Computed values

At the r2SCAN+rVV10 level, the orthorhombic PdF₄(100)/hexagonal WSe₂(0001) interface, coincidence cell 2 shows a work of interfacial separation of 0.833 J/m^2, a minimum atom–atom distance between film and substrate of 2.67 Å and an interface dipole (ID) of 5.05 eV.

According to r2SCAN+rVV10, YCu2Ge2 [I4/mmm] has a r2SCAN+rVV10 work of adhesion Wad with α-Al₂O₃(0001) of 1.30 J/m^2, a r2SCAN+rVV10 interface energy with α-Al₂O₃(0001) of 2.33 J/m^2 and a wetting ratio on sapphire(0001) (r2SCAN+rVV10) of 0.43.

According to r2SCAN+rVV10, Fm-3m MgO(100) on Fm-3m GeTe(100), fit 2 has a work of interfacial separation of 0.403 J/m^2, a minimum atom–atom distance between film and substrate of 3.19 Å and an interface dipole (ID) of -0.193 eV.

At the r2SCAN+rVV10 level, a WS₂/W₀.₇₅Mo₀.₂₅Se₂ van der Waals heterostructure shows an Eb of 17.7 meV/Å², a separation between the two sheets of 3.49 Å and an interfacial dipole shift of 0.0244 eV.

According to HSE06 hybrid DFT, Ga₂Sr₃O₆ [I4/mmm] has a minimum vertical separation between the two lowest conduction bands near the CBM (HSE06, up to 5 eV) of 1.55 eV.

According to r2SCAN+rVV10, WSeS on GeSe has an Eb of 19.6 meV/Å², a separation between the two sheets of 3.28 Å and an interfacial dipole shift of 0.0204 eV.

At the r2SCAN+rVV10 with HSE06 band edges level, TiAl(101) on CaF2(111) (fluorite structure) shows an n-SBH of 2.74 eV.

According to r2SCAN meta-GGA, Ca₂BaO₃ [P3̄m1] has an atomic volume of 16.0 Å3/atom.